First-principles data

inverse spinel Mn ferrite (P4_122, #91) by r²SCAN+U => modulus of rigidity (G) 72 GPa, Young's modulus 192 GPa
ScAs3S6 (P2_1/m, #11) by r²SCAN+rVV10 => magnetic moment per atom 0.00 μ_B/atom
SnW2Se6 (P-1, #2) by r²SCAN+rVV10 => mass density 6.90 g/cc, E_hull (compound itself excluded from the hull) 52 meV per atom, cohesive energy per atom 4.56 eV/atom
RbSrSi2NH6F22 (P1) by r2SCAN => magnetic moment per atom 0.00 μ_B/atom
MnNb3Se8 (R3m, #160) by r²SCAN+rVV10 => ΔEf -0.88 eV/atom
KCuS (Pnma, #62) by r²SCAN+rVV10 => mass density 2.61 g/cc, E_hull (compound itself excluded from the hull) 24 meV per atom, cohesive energy per atom 3.54 eV/atom
CsMn4NCl6 (Pm, #6) by r²SCAN+U+rVV10 => largest site-resolved magnetic moment 3.90 Bohr magnetons, net magnetization 0.00 T, energy advantage of parallel spin alignment over the best alternative arrangement -129 meV per magnetic atom
NiAlBO4 (Pnma, #62) by HSE06 => theoretical VBM–CBM gap 5.59 eV
vanadyl molybdate (P4/n, #85), (001) slab by r2SCAN => specific surface energy 0.20 J m-2
MoAl4C3 (R-3m, #166) by r2SCAN => mass density 4.05 g/cc, E_hull (compound itself excluded from the hull) 71 meV per atom, cohesive energy per atom 5.52 eV/atom, Fermi-level density of states 0.16 per eV per atom
Co2Sb2O5 (P2_1/c, #14) by r²SCAN+U+rVV10 => mean atomic volume 14.6 A^3/atom
CuMoO2 (R-3m, #166) by r²SCAN+U => modulus of rigidity (G) 29 GPa, Young's modulus 82 GPa
Ca2Sc2O5 (C2/m, #12) by r2SCAN => mass density 3.74 g/cc, E_hull (compound itself excluded from the hull) 45 meV per atom, cohesive energy per atom 6.48 eV/atom
Ta4CrSi3 (I4/mcm, #140) by r2SCAN => largest site-resolved magnetic moment 1.95 Bohr magnetons, net magnetization 0.00 T, abs(P(EF)) 0.00 %, energy advantage of parallel spin alignment over the best alternative arrangement -31 meV per magnetic atom
BeNiO2 (P2/m) by HSE06 => mean atomic volume 8.4 A^3/atom
LiMg2Fe3Te6 (P-31m, #162) by r2SCAN => mass density 5.71 g/cc, E_hull (compound itself excluded from the hull) 159 meV per atom, cohesive energy per atom 3.13 eV/atom, Fermi-level density of states 0.50 per eV per atom
BaSnS3 (Pnma) by r²SCAN+rVV10 => ΔEf -1.37 eV/atom
La3TiO6 (P2_1/m, #11) by r²SCAN+U => mass density 6.39 g/cc, E_hull (compound itself excluded from the hull) 33 meV per atom
In6B (C2/m, #12) by r2SCAN => mean atomic volume 23.9 A^3/atom
In3AlO6 (Ia-3, #206), no spin by r²SCAN+U => mean atomic volume 11.9 A^3/atom
Ga2TeF4 (P2_1/m, #11) by r²SCAN+rVV10 => mean atomic volume 19.9 A^3/atom
YIn3O6 (Pmc21) by r2SCAN => magnetic moment per atom 0.00 μ_B/atom
VSnAs2 (P2_1/m, #11) by r²SCAN+rVV10 => mass density 6.57 g/cc, E_hull (compound itself excluded from the hull) 53 meV per atom, cohesive energy per atom 3.96 eV/atom, Fermi-level density of states 0.38 per eV per atom
MnVO3 (Pnma, #62) by r²SCAN+U => mean atomic volume 12.2 A^3/atom